DFT results

Ca2AuPd [P4/mmm] by MACE-MPA-0 (machine-learned potential) => volume 23.0 Å3/atom
Hf2V2CN2 [Imm2] by BEEF-vdW => theoretical Eg 0.00 eV